Computed values

hexagonal Ti₃Sn was studied in r2SCAN meta-GGA, where its density of states within about 0.2 eV of the Fermi level equals 1.028 states/eV per atom.
Al1 In2 Sc1 (space group P4/mmm) was studied in HSE06 hybrid DFT, where its theoretical band gap equals 0.0 eV.